Calculated properties

1. HfO2:(Mg,W) in the polar Pca2₁ phase, on 3.12% and 3.12% of cation sites respectively, zero stress, one Hf30MgWO64 special quasirandom structure (SQS): DFT (LDA) (remark: not checked against measurements) Hill-averaged bulk modulus 229 GPa, Hill-averaged shear modulus 116 GPa
2. gas-phase dissociative electron attachment e⁻ + MnCp(CO)2(PF3) → Mn(CO)2(PF3)⁻ + Cp: B2GP-PLYP-D3(BJ)//ωB97X-D3(BJ) (remark: not checked against measurements; the double hybrid and the other functionals disagree; a ground state's spin is unsure) thermodynamic threshold energy at 0 K 5.37 eV
3. a-InGaZnO (In:Ga:Zn = 3:1:1), O atom (bonded to 3 In and 1 Zn; 2.62 Å from the defect) at interstitial H (charge -1; as H on metal; nearest metals Zn at 1.9 Å, In at 1.9 Å, In at 2.1 Å, In at 3.1 Å and In at 3.2 Å): LAK on r2SCAN geometries (remark: such values missed their lab check; a learned potential made the glass; usually not the lowest form at this charge; includes a lasting rearrangement of the glass) ¹⁷O QCC (C_Q) 3.02 MHz
4. the reaction AlH(CH3)2* → Al(CH3)2* + H* on Al/Ni-terminated NiAl(110) precovered with 3.2 CH2CHCH2 per nm², 0.94 nm² cell: harmonic transition-state theory on rev-vdW-DF2 (remark: this method missed its lab check on clean surfaces' barriers; the layer rearranges into a lower form than its reference) base-10 logarithm of the per-site reverse rate constant in s⁻¹ at 300 °C and unit coverages 10.0
5. (101) surface of α-cristobalite SiO2 with 4.9 Q³ silanols/nm², band of the Si-O stretch of O bonded to Hf and Si (mixed with the Hf-O stretch of O bonded to Hf and Si; one mode per cell) at the reacting site before the step Hf-O-H* + Hf(NMe2)4 → Hf-O-Hf(NMe2)3* + HNMe2 (earlier: HfCl4 binds at O-H and loses Cl as HCl, then H2O replaces the grafted group's Cl with OH, releasing HCl (three times)), supercell cross-section 1.6 nm²: r2SCAN+rVV10 (remark: such values missed their lab check in r2SCAN+rVV10) harmonic frequency ω 1051 cm^-1, harmonic wavenumber after deuteration (H → D) 1045 cm^-1
6. sapphire (aluminum(III) oxide), Y-for-Al substitution neighboring a Zr-for-Al substitution (YAl–ZrAl), charge -1, spin 1, about C1 symmetry, nucleus: Zr with 6 O at 2.09 to 2.22 Å, part of the defect and with the most spin: DD-PBE0 on HSE06 geometries (remark: hardly checked against measurements for such a metal; much of the isotropic part may be the PAW potential's error; the isotropic part is numerically unsure by about 3 MHz; the orbital term is left out, and may be large; the isotropic part lacks core polarization) ⁹¹Zr isotropic hyperfine coupling constant 82.1 MHz
7. Al(acac)(CH3)2* dissociating to Al(acac)(CH3)* + CH3* at Pt(111), acac: acetylacetonate: rev-vdW-DF2 length of the breaking Al-C bond in the transition state 2.83 Å, abs(ν_imag) at the TS, rigid slab 33 cm^-1, net charge on the adsorbate at the saddle point (Bader partitioning) 0.90 e, E_ZPE(TS) − E_ZPE(IS) -0.01 eV
8. conversion of adsorbed Rh(CH2CHCH2)3 and adsorbed hydrogen into adsorbed Rh(CH2CHCH2)2 and adsorbed CH3CHCH2 on Rh(111): harmonic transition-state theory on rev-vdW-DF2 (remark: this method missed its lab check on barriers; the barrier may be far too high, as the path may not begin at the reactant's lowest pose; only an estimate, as no saddle converged) log10 of the forward rate constant in site⁻¹ s⁻¹ at 200 °C and unit coverages 4.0, log10 of the forward rate constant in site⁻¹ s⁻¹ at 300 °C and unit coverages 5.7, log10 of the forward rate constant in site⁻¹ s⁻¹ at 400 °C and unit coverages 6.9, base-10 logarithm of the per-site reverse rate constant in s⁻¹ at 300 °C and unit coverages -7.8
9. a-InGaZnO (In:Ga:Zn = 1:4:1), O atom (bonded to 1 In, 2 Ga and 1 Zn; 2.41 Å from the defect) at an O vacancy holding one H (charge +1; as H on metal; the missing O was bonded to 1 In, 1 Ga and 1 Zn; nearest metals Ga at 2.1 Å, Zn at 2.1 Å, In at 2.7 Å, Ga at 2.7 Å and Zn at 3.1 Å): LAK on r2SCAN geometries (remark: such values missed their lab check; a learned potential made the glass) ¹⁷O QCC (C_Q) -1.42 MHz
10. the reaction Cu(dmap)2* → Cu(CH3N(CH3)CH2CH(CH2)O)(dmap)* + H* on Al-terminated θ-CuAl2(001), dmap: 1-dimethylamino-2-propoxide: rev-vdW-DF2 (remark: this method missed its lab check; a bond is so stretched that an adsorbate may be little more than its pieces) transition-state energy relative to the adsorbed reactant 1.85 eV
11. GaAs (F-43m) at 6.25% Sn occupancy of the As site (1.4×10²¹ Sn atoms per cm³), periodically doped with neutral impurities, r2SCAN cell parameters from before doping, excluding SOC: TASK on r2SCAN geometries (remark: not checked against measurements) M_rms·V_cell for dopant scattering of holes (q = 0.78 Å⁻¹, states 0.29 eV from Ev) 200 eV Å³
12. ZB gallium monoarsenide, Cl interstitial defect (Cl_i), +1 charge state, 1 × 10²⁰ defects per cm³, excluding phonon scattering by free carriers: PBEsol (partly with r2SCAN force constants) + T-matrix and Boltzmann transport (remark: the same calculation in r2SCAN missed its lab check on dopants that give free carriers; the defect's scattering is probably a little low; from a small supercell, whose images affect the defect strongly; rough, as an atom is too loosely held to be harmonic) lattice thermal conductivity κL at 200 K 26.8 W m-1 K-1, lattice thermal conductivity κL at 400 K 15.3 W m-1 K-1, lattice thermal conductivity κL at 600 K 10.8 W m-1 K-1
13. MgAl2O4 (amorphous), one H2 molecule, at the minimum-energy site of one simulation cell, centre 2.45 Å from the closest atom of the guest-free glass, closest contact H···O = 2.28 Å: rev-vdW-DF2 on r2SCAN+rVV10 geometries (remark: not checked against measurements; a learned potential made the glass) incorporation energy relative to the isolated gas species (negative if bound) 0.18 eV
14. wurtzite aluminium nitride (P63mc, No. 186), O-for-N substitution neighboring a Sc-for-Al substitution (ON–ScAl), charge -1, atom: Sc with 3 N at 2.06 to 2.21 Å and 1 O at 2.08 Å, part of the defect: PBEsol ΔSCF on r2SCAN geometries (remark: such values missed their lab check, which had only other elements) Sc 2p core-level shift with respect to Sc_Al in the 0 charge state -1.32 eV
15. step MoOF4* + Al* → MoOF3* + AlF* on Mo(110) with a preadsorbed Al coverage of 14.3 nm⁻², cell cross-section 1.12 nm^2: harmonic transition-state theory on optB88-vdW//rev-vdW-DF2 (remark: the same calculation in rev-vdW-DF2 missed its lab check on clean surfaces' barriers; an adsorbed state may be short-lived; it may split as it lands; the saddle has no imaginary mode on a rigid slab; may be too fast, as any rise to the separated fragments isn't counted) log10 of the forward rate constant in site⁻¹ s⁻¹ at 200 °C and unit coverages 6.3, log10 of the forward rate constant in site⁻¹ s⁻¹ at 300 °C and unit coverages 7.4, log10 of the forward rate constant in site⁻¹ s⁻¹ at 400 °C and unit coverages 8.2
16. t-phase ZrO2 (space group P42/nmc), epitaxially strained to the (011) plane of the polar phase at -1% biaxial strain, in its own lowest-energy orientation: r2SCAN+rVV10 (remark: this method missed its lab check) energy relative to the polar o-phase (Pca2_1) film 22.8 meV per formula unit
17. hafnon (hafnium(IV) silicate), N-for-O substitution neighboring a Ti-for-Hf substitution (NO–TiHf), charge +1, atom: N with 1 O at 1.51 Å, 1 Si at 1.77 Å, 1 Ti at 2.16 Å and 1 Hf at 2.30 Å, part of the defect: PBEsol ΔSCF on r2SCAN geometries (remark: such values missed their lab check) N 1s core-level shift with respect to N_O in the -1 charge state 4.36 eV
18. amorphous Ta2O5 with 4.7 OH per nm², surface Ta atom (bonded to 5 O, and to Cl of the adsorbate; 1.9 Å below the adsorbate-free surface's top heavy atom) beside reacted SiH2Cl2 (split into ClH2Si (on O) and Cl (on Ta)), coverage 0.79 per nm²: r2SCAN ΔSCF on r2SCAN+rVV10 geometries (remark: its lab check passed, but had no case like this; one small patch, and a learned potential made the glass; the surface is metastable, as it has a lower form; other products may be lower; less sure for a transition metal in a compound) Ta 4f7/2 relative binding energy (substrate line set to zero) -0.15 eV, ΔBE_initial(Ta 4f7/2) vs. substrate peak -0.23 eV, final-state contribution to the Ta 4f7/2 core-level shift relative to the substrate peak 0.08 eV
19. reaction Ru(CH2CHCH2)2(cod)* → Ru(CH2CHCH2)(CH2CCH2)(cod)* + H* on Ru(0001) precovered with 7.5 CO per nm², 1.59 nm² cell, cod: 1,5-cyclooctadiene: r2SCAN+rVV10//rev-vdW-DF2 (remark: the same calculation in rev-vdW-DF2 missed its lab check on clean surfaces' barriers; any barrier to entering the layer is left out) transition-state energy referenced to the vapor-phase reactant -1.51 eV
20. gaseous CH3Br, name: bromomethane: binary-encounter-Bethe (BEB) theory on G0W0 levels//ωB97X-D3(BJ) (remark: this method missed its lab check) maximum total electron ionization cross section σ_max 7.55 Å²
21. a-InGaZnO (In:Ga:Zn = 10:1:1), In atom (with a share of the trapped electrons; neighbours O at 2.08, 2.15, 2.16 and 2.20 Å; nearest metal In at 2.96 Å; 2.75 Å from the defect) at an O vacancy (charge 0; the missing O was bonded to 3 In; nearest metals In at 2.1 Å, In at 2.2 Å, In at 2.8 Å, In at 3.6 Å and In at 3.6 Å): LAK on r2SCAN geometries (remark: such values missed their lab check, which had only other elements; a learned potential made the glass; it may ionize in a larger cell; includes a lasting rearrangement of the glass) ¹¹⁵In C_Q 287 MHz, asymmetry parameter η of the electric field gradient tensor 0.38
22. m-hafnium(IV) oxide, Rh-for-Hf substitution (RhHf), charge +2, spin 3/2, about C1 symmetry, nucleus: Rh with 6 O at 1.85 to 2.13 Å, part of the defect and with the most spin: DD-PBE0 on HSE06 geometries (remark: transition-metal guests' couplings missed their lab check; a lower, rearranged state exists; the orbital term is left out, and may be large) isotropic hyperfine constant a_iso of rhodium-103 26.2 MHz, anisotropic ¹⁰³Rh hyperfine constant b (A∥ = a + 2b) -6.84 MHz
23. corundum-type gallium sesquioxide, Cl-for-O substitution (ClO), in the q = +1 charge state: DFT (r2SCAN) Cl displacement from the ideal lattice site 0.16 Å
24. Si(100)-(2×1), with one H on each dimer atom, reaction Si-H* + GeBr4 → Si-GeBr3* + HBr (ligand exchange on a hydrogen-ended surface), 1.18 nm² cell: r2SCAN+rVV10 surface-normal dipole of the simulation cell at the TS minus that of the surface before reaction (positive outwards) -0.21 e Å, net charge on the reacting Si atom from Hirshfeld population analysis of the transition state 0.09 e, net charge on the reacting H atom from Hirshfeld population analysis of the transition state -0.04 e, net charge on the reacting Ge atom from Hirshfeld population analysis of the transition state 0.31 e, net charge on the reacting Br atom from Hirshfeld population analysis of the transition state -0.21 e, μ_after − μ_before for the surface in this step (per cell, outward component, without any gaseous product) -0.38 e Å